Calculated properties

Ti2Au3 (space group Cmcm), on the lattice of Ti2Pd3 by hybrid DFT (HSE06) → net spin moment 0.4 Bohr magnetons per atom
Sr<sub>2</sub>FeMoS<sub>6</sub> (space group Fm-3m) by r²SCAN+rVV10 (remark: doubtful) → net spin moment 0.4 Bohr magnetons per atom
Hf<sub>2</sub>TiVO<sub>8</sub> (space group Pmm2), at 1.5 GPa by SCAN → net spin moment 0.1 Bohr magnetons per atom
FeRhNi<sub>2</sub> (space group P4/mmm) by r²SCAN+SOC → net spin moment 1.4 Bohr magnetons per atom
MgCo<sub>6</sub>GaC<sub>2</sub> (space group Fm-3m), -3% uniaxial deformation along [111] by DFT (r2SCAN) → net spin moment 0.5 Bohr magnetons per atom
La<sub>2</sub>NiSnO<sub>6</sub> (space group P4/mmm) by DFT (PBEsol) → net spin moment 0.1 Bohr magnetons per atom
Fe<sub>12</sub>Mn<sub>3</sub>Ni (space group Pm-3m) by DFT (r2SCAN) → net spin moment 2.8 Bohr magnetons per atom
Mn<sub>2</sub>IrRu<sub>2</sub>PtAl<sub>2</sub> (space group P-4m2) by DFT (r2SCAN) → net spin moment 0.9 Bohr magnetons per atom